* Nb3CrN4 [Imm2], -1.5% biaxial strain in the (010) plane: r2SCAN electronic density of states at the Fermi level N(EF) 0.333 states/eV per atom, E_strained − E_unstrained 10.67 meV per atom, average in-plane normal stress (+ tensile, − compressive) -11.45 GPa